Computed values

HISS gives a Si dangling bond (backed by three N) near the interface of Si3N4 on the polar faces of GaN (1.0 Å into the amorphous Si3N4 from interface 2, the N face, (000-1), of GaN against Si3N4, total charge 0, reaction: Si-H + H′2 → Si-H′ + HH′) (remark: one path at one site in one model; not checked against measurements) a forward barrier height of 2.03 eV, a reverse barrier of 2.70 eV and an energy difference between final and initial states, E_f − E_i of -0.67 eV.

HISS predicts that a Si•(O₂Si) dangling bond near the Si(001)/SiO₂ boundary in interface model 2 (0.9 Å into the amorphous SiO2 from interface 1, total charge 0, reaction: Si-H → bare Si + H in a nearby bond) (remark: one path at one site in one model; more than one step, with one saddle converged; the same calculation in HSE06 missed its lab check) has a forward barrier height of 3.30 eV and a reverse barrier of 0.46 eV.